First-principles data

AlCl3 on bare NiSi(010), Miller indices referred to the Pnma cell with b as the short axis (coverage 0.89 per nm², intact) was studied in RPA@PBEsol//r2SCAN+rVV10 (remark: not checked against measurements; the thin slab distorts; counts from the monomer, though the vapour can be largely dimers; the surface is metastable, as it has a lower form), where its Ead (negative values indicate attraction to the surface) equals -1.82 eV.

Si substituting for Mo at the (103)[010] symmetric tilt grain boundary in C11b MoSi2 (most stable site, one antisite atom per 0.99 nm²) was studied in r²SCAN, where its nearest-neighbor Si-Si separation around the Si antisite equals 2.50 Å, its shortest Si-Mo bond length at the antisite atom equals 2.84 Å, its Si antisite Bader charge equals -0.10 e and its V_Voronoi of the Si antisite atom equals 14.2 Å^3.

the Si–N bond-breaking reaction between OH⁻ and a cluster mimicking silicon nitride (Si(NHSiH3)(NH2)2-NHSiH3) under aqueous conditions (3 further explicit waters, etchant at 1 mol/L, associative path) was studied in ωB97M-V/SMD//B3LYP-D4 (remark: this method missed its lab check; in ωB97M-V/SMD it lies below a neighboring minimum, so is no barrier from that side), where its Gibbs free energy of TS3 (Si-N bond cleavage) relative to the separated reactants at 25 °C equals 49.7 kJ/mol.

Within ωB97M-V//ωB97X-D3(BJ), gaseous Y(OH) (name: hydroxoyttrium) is found to have a ΔE_relax (cation, neutral geometry → cation geometry) of -0.05 eV.

Within ωB97X-D3(BJ), gaseous ZnCl(NC4H8) (name: chloro(pyrrolidino)zinc) is found to have a zero-point energy correction of 3.289 eV.

Butanethiol adsorbed on β-Si3N4(0001) with 6.0 Cl and 6.0 NH per nm² (1.50 nm² cell) was studied in r2SCAN+rVV10, where its shortest distance from the molecule's H to the surface's Cl equals 2.80 Å and its sum of the Bader net atomic charges over the adsorbed molecule equals 0.00 e.

Within r2SCAN+rVV10, initially bare wurtzite ZnO(10-10), after replacing 4.5 O per nm² by 2 F each (1.34 nm² cell) is found to have an E_HOMO of the slab (vs. vacuum level) of -7.20 eV and a slab EC relative to the vacuum level of -5.84 eV.

Within rev-vdW-DF2, an ordered monolayer of the carboxylic acid C9H18O2 (R-COOH → RCOO* + ½ H2, R = octyl) on bare Co(0001) (4.76 molecules per nm², 1 per cell) (remark: not checked against measurements; uncertain by about 0.2 μB) is found to have a m_spin(coated FM slab) − m_spin(uncoated FM slab) of -0.1 μB per molecule.